DFT results

Tl2AgBiF6 [C2/m] was studied in r2SCAN + spin-orbit coupling, where its r²SCAN bandgap including SOC equals 2.36 eV.

Hf3Ru2Zn [P4/mmm] was studied in r²SCAN, where its DOS(E_F) (with SOC) equals 0.12 per eV per atom and its cohesive energy including spin-orbit coupling equals 5.94 eV/atom.

Within r²SCAN, ScPd8Te2 [Immm] is found to have an imaginary dielectric function ε_2 (interband only) at 0.5 eV of 60, an imaginary dielectric function ε_2 (interband only) at 0.75 eV of 33, an imaginary dielectric function ε_2 (interband only) at 1 eV of 30, an imaginary dielectric function ε_2 (interband only) at 1.25 eV of 27, an imaginary dielectric function ε_2 (interband only) at 1.5 eV of 23 and an imaginary dielectric function ε_2 (interband only) at 2 eV of 21.

Within r²SCAN, Ta5Mo4Mn [P4/mmm] is found to have a spectral width of the hyperbolic regime of 0.00 eV and a mean ε2 over 800–2500 nm (interband only, no Drude term) of 35.

Within r²SCAN, BaPbGeO4 [P2_12_12_1] is found to have a bulk modulus B of 53 GPa.

La2Pd3PtP4 [P-4m2] was studied in r²SCAN, where its DOS(E_F) (with SOC) equals 0.30 per eV per atom.

TaMoIr2 [P4/mmm] was studied in r²SCAN, where its DOS at the Fermi level equals 0.72 per eV per atom.

Within r²SCAN, Ti3PdC [Cmcm] is found to have a spectral width of the hyperbolic regime of 0.00 eV and a mean ε2 over 800–2500 nm (interband only, no Drude term) of 42.

Mg2CoWO6 [R3] was studied in HSE06, where its size of the largest magnetic moment inside any cobalt atomic sphere equals 2.58 Bohr magnetons.

Within r²SCAN, Y6Zn5Ga [Cmmm] is found to have a mean Bader basin volume V_Bader of Y of 17.5 Å3, a mean Bader basin volume V_Bader of Zn of 27.3 Å3 and a mean Bader basin volume V_Bader of Ga of 30.6 Å3.

Cs2AgGdBr6 [Fm-3m] was studied in r2SCAN+rVV10, where its energy above the hull (EAH) equals 0.0 meV/atom, its cohesive energy E_c equals 3.60 eV/atom and its D_calc equals 4.77 g cm⁻³.

ScPtCu [Cmcm] was studied in r²SCAN, where its plasma energy equals 4.73 eV, its √⟨v_F²⟩ equals 5.56 ×10⁵ m/s, its bulk resistivity × electron mean free path equals 13.4 ×10⁻¹⁶ Ω m², its ω_p,min equals 3.28 eV, its max. plasma freq. equals 6.05 eV and its ρ_0λ along the best axis equals 8.30 ×10⁻¹⁶ Ω m².

Within HSE06, La2YScSe6 [P2_1/c] is found to have a theoretical band gap of 2.49 eV.

Ta6PtIn [Pm-3] was studied in r²SCAN, where its volume-specific absorption cross-section σ_abs/V of a small sphere in H₂O (400–700 nm) equals 12 μm²/μm³ and its volume-specific absorption cross-section σ_abs/V of a small sphere in H₂O (700–1350 nm) equals 3.1 μm²/μm³.

BaAu8Zn4 [I4/mmm] was studied in r²SCAN, where its Zn quadrupolar coupling magnitude equals 9.76 MHz and its highest nuclear quadrupole resonance frequency of zinc equals 2.78 MHz.

Within r2SCAN+U, Tl2NiPtO6 [C2/m] is found to have an orbital-resolved DOS at E_F for Tl 6s (eV⁻¹ per Tl atom) of 0.002, an orbital-resolved DOS at E_F for Tl 6p (eV⁻¹ per Tl atom) of 0.001, an orbital-resolved DOS at E_F for Ni 3d (eV⁻¹ per Ni atom) of 0.007, an orbital-resolved DOS at E_F for Pt 5d (eV⁻¹ per Pt atom) of 0.045 and an orbital-resolved DOS at E_F for O 2p (eV⁻¹ per O atom) of 0.015.